First-principles data

La2Ir3RhSi4 [P-4m2] by SCAN+rVV10 => DOS within ~0.4 eV of EF 0.363 states/eV per atom
Mg4Au2Sn [R-3m] by PBEsol+D3(BJ) => DOS within ~0.4 eV of EF 0.333 states/eV per atom
V2Mn3Al [P4/mmm] by DFT-PBEsol => compression modulus 213 GPa
HfTi2Se (0 1 0) [Cmcm], thickness t = 14.6 Å by DFT-HSE06 => DOS within ~0.2 eV of EF 0.573 states/eV per atom
NiPdCu4Zn6 [I4/mmm] by MS-PBEl => computed bandgap 0.00 eV
tetragonal barium magnesium disilicate by LMBJ => electron effective mass m* 0.63 m₀
ZrVO4 [P2/c], neutral vanadium vacancy, 24-site supercell by r2SCAN+rVV10 => net magnetic moment of the simulation cell (spin only) 1 Bohr magnetons, largest local magnetic moment (spin contribution) 0.361 Bohr magnetons
BaHgAsF [P4/nmm] by DFT-PBEsol => E_f -1.77 eV per atom
Sn2InSbTe5 [P2_1] by HISS+SOC => computed direct gap Eg,dir 1.304 eV
TiNi9Sb2 [P4/mmm], neutral Ni vacancy (site 2 of 4), 48-atom cell by DFT-PBEsol => DOS within ~0.4 eV of EF 0.637 states/eV per atom
ScAsTe [Pnma] by DFT-HSE06 => lattice constant a 7.217 Å, unit-cell edge length b 3.906 Å, unit cell dimension c 9.423 Å, volumetric mass density 6.187 g cm⁻³, avg. NN distance rNN 2.803 Å, mean Sc–neighbor distance (9 nearest neighbors) 2.982 Å
ScAsSe [Pnma] by DFT-r2SCAN => computed energy gap between occupied and unoccupied states 0.188 eV